{"formula": "a 5-atom Pd cluster on Ru(0001), with a quarter layer of O in hcp hollows (2×2)", "case": "lowest heaped or upright form", "xc": "r²SCAN+rVV10", "remark": "the slab's magnetism may be an artefact", "d_min(Pd-Pd) in the cluster [Å]": 2.58, "minimum distance to surface Ru atoms [Å]": 2.57, "q_B(cluster) [e]": -0.22, "net spin magnetization of the cluster by Hirshfeld partitioning [Bohr magnetons]": 0.0, "cluster–substrate binding energy excluding the relaxation of the detached cluster (positive = bound) [eV]": 9.94}
{"formula": "Y-doped polar orthorhombic ZrO2 (Pca2₁) with Y on 6.25% of cation sites and charge-compensating vacancies on 1.56% of O sites", "case": "(111) film at -1% biaxial strain, one quasi-random Zr30Y2O63 cell, lowest unconstrained path found for polarization reversal in 32 formula units", "xc": "r²SCAN+rVV10", "cell volume per cation at the saddle point [Å^3]": 33.96, "calculated E_gap (at the transition state) [eV]": 4.12}
{"formula": "vacuum-separated HfO2 (011) slab containing 8 cation planes and constructed from the non-centrosymmetric orthorhombic structure (space group Pca2_1)", "case": "polar axis c, with 3 H2O taken up on each face and 1 × (H⁺ taken off on the positive face and H⁺ added on the negative face) per 37 Å² cell", "xc": "one-shot HSE06 on r²SCAN+rVV10 orbitals and geometries", "remark": "this method missed its lab check; some molecules are loosely bound and turn easily; sensitive to the arrangement of H; the k-mesh can miss a band edge", "ionisation energy I from bulk E_v at the surface with positive bound charge [eV]": 7.30, "ionisation energy I from bulk E_v at the surface with negative bound charge [eV]": 7.38}
{"formula": "h-BN", "sg": "P6_3/mmc", "case": "interstitial H atom paired with an interstitial H atom, at the measured lattice, charge 0, nearly C2h symmetry, atom: one of the defect's two H, with 1 H as neighbours", "xc": "DFT-r2SCAN", "largest principal self-force constant with all other atoms frozen [eV/Å²]": 37.2, "on-site IFC (intermediate axis, other atoms fixed) [eV/Å²]": 2.70, "smallest eigenvalue of the on-site force-constant matrix with all other atoms held fixed [eV/Å²]": 0.48, "E_ZP(H) − E_ZP(D) in the harmonic approximation [meV]": 62}
{"formula": "lone Ru adatom on the Mg-alloyed Cu(111) surface, with Mg in 25% of top-layer sites", "xc": "transition-state theory on RPBE with r²SCAN+rVV10's prefactor", "remark": "not checked against measurements; functionals disagree on its spin; the added element's arrangement is assumed", "hop frequency per pathway in the easiest direction at 25 °C [s⁻¹]": 3.4, "hop frequency per pathway in the easiest direction at 100 °C [s⁻¹]": 870, "hop frequency per pathway in the easiest direction at 250 °C [s⁻¹]": 480000, "hop frequency per pathway in the easiest direction at 400 °C [s⁻¹]": 1.6e+07}
{"formula": "amorphous Al2O3 surface with an OH density of 7.2 nm⁻²", "case": "reaction [C4H10O3P]* + Mo(PhEt)2 → [C4H10O3P]Mo(PhEt)* + PhEt (Mo(PhEt)2 = bis(ethylbenzene)molybdenum) at a full inhibitor layer of butylphosphonic acid (bound by BuPO3H2 + OH* → PC4H10O3* + H2O; 5.4 per nm²), 1.11 nm² cell, gas at 10 Pa", "xc": "transition-state theory on r²SCAN+rVV10", "remark": "not checked against measurements; from a constrained structure, not a true saddle; one patch of a glass that a learned potential made; the constraint may raise the top; the reference layer relaxed to a lower form; the slab has a lower form; with estimated vibrations", "log10 of the reaction probability at 250 °C": -37.3}
{"formula": "gas-phase dissociation AlH(NEtMe)⁻ → Al(NEtMe) + H⁻", "xc": "ωB97M-V//ωB97X-D3(BJ)", "remark": "not checked against measurements", "energy change on dissociation at 0 K [eV]": 2.01}
{"formula": "amorphous InGaZnO4 of low density (4.75 g/cm³)", "case": "O atom (neighbours Ga at 1.84 Å (which has 4 O), Zn at 1.98 Å (4 O), In at 2.11 Å (5 O); 3.14 Å from the defect) at an O vacancy (charge +2; the missing O was bonded to 2 In and 1 Ga; nearest metals In at 2.2 Å, Ga at 2.3 Å, Zn at 2.8 Å and In at 3.3 Å), 1 eV broadening, energy scale calibrated to ZnO's measured peak", "xc": "LAK with a full core hole on r²SCAN geometries", "remark": "such values missed their lab check; a learned potential made the glass; includes a lasting rearrangement of the glass", "O K-edge onset energy (σ = 0.25 Mb) [eV]": 531.79, "O K-edge absorption centroid position in the 528–548 eV window [eV]": 538.23, "O K-edge NEXAFS peak position (1st of 3) [eV]": 533.5, "photon energy of O K-edge absorption peak 2 of 3 [eV]": 535.6, "photon energy at the 3rd of 3 O K-edge absorption maxima [eV]": 538.3}